| Compound | System | Theory | Remark | Result |
|---|---|---|---|---|
| hafnium at the coincidence interface joining Ru(0001) to β-Si₃N₄(0001) | one solute atom per 1.58 nm², matched at 25:3 surface cells, rotated by 30°, Si3N4 strained by 2.6% and 2.6% | RPBE | not checked against measurements; an idealized interface, with no sites tried inside the Si3N4 | impurity segregation energy from substitutional solution in bulk ruthenium, energetically most favourable site (negative if bound) -1.55 eV |
| magnesium at the (112̄3)[11̄00] symmetric tilt grain boundary in hcp ruthenium | one solute atom per 0.83 nm² | RPBE | the same calculation in r2SCAN missed its lab check | impurity segregation energy from substitutional solution in bulk ruthenium, energetically most favourable site (negative if bound) -1.23 eV |
| Ag at the coincidence interface of Ru(0001) with Ta-terminated WC-type TaN(0001) | substituting on the most open Ru site, one solute atom per 1.01 nm², matched at 16:13 surface cells, rotated by 13.9°, TaN strained by 2.2% and 2.2% | DFT-r2SCAN | not checked against measurements; an idealized interface, with no sites tried inside the TaN | ΔE_seg (bulk Ru substitutional reference, negative = exothermic segregation) -0.59 eV |